Simulation summary

one Mn interstitial in organosilicate glass (SiCOH) with one CH3 per Si, in the 0 charge state, mean over the most stable site of each cell by DFT (r2SCAN) (remark: the glass is a bond-switching model) -> Bader charge of Mn 1.21 e, net spin moment 5 μB
cubic InP (space group F-43m), Mn_In at the (111) CTB, rotational twin, charge state -1 by r²SCAN (VASP) (remark: a relaxation didn't converge) -> Bader charge of Mn (on the site nearest the fault plane) 1.0 e, shortest Mn-P distance (on the site nearest the fault plane) 2.461 Å, displacement of Mn off its site (on the site nearest the fault plane) 0.02 Å, Bader charge of Mn (far from the fault) 1.0 e, shortest Mn-P distance (far from the fault) 2.456 Å, displacement of Mn off its site (far from the fault) 0.02 Å